Calculated properties

Calculations on the [CdCl(OH)(H2O)4] species in an aqueous medium (octahedral, spin multiplicity 1) with B3LYP-D4/C-PCM with 12 explicit outer waters yield an average first-shell Cd–Cl distance of 2.566 Å, a mean Cd–OH bond distance of 2.252 Å, an average Cd–OH₂ bond length of 2.421 Å, a number of solute–H···OH₂ hydrogen bonds to the outer waters of 9 and a no. of H-bonds accepted from outer H₂O of 6.